First-principles data

Within DFT (r2SCAN), antisite zinc on the gallium sublattice in InGaZnO₄ (P2/m, monoclinic) (host with row-type Ga–Zn order, defect in charge state q = -1) is found to have an average Bader charge of 4 Zn atoms 3.3 Å from the defect center of 1.32 e and a Bader effective charge of an individual In atom at a distance of 3.6 Å from the defect center of 1.93 e.

Within DFT (r2SCAN), a zinc self-interstitial in wurtzite ZnO (in the q = +2 charge state) is found to have a Bader effective charge of an individual Zn atom at a distance of 0.0 Å from the defect center of 1.23 e, an average Bader charge of 3 O atoms 2.0 Å from the defect center of -1.28 e, an average Bader charge of 3 O atoms 2.3 Å from the defect center of -1.27 e, an average Bader charge of 3 Zn atoms 2.4 Å from the defect center of 1.25 e, an average Bader charge of 3 Zn atoms 2.7 Å from the defect center of 1.26 e and an average Bader charge of 3 Zn atoms 3.8 Å from the defect center of 1.28 e.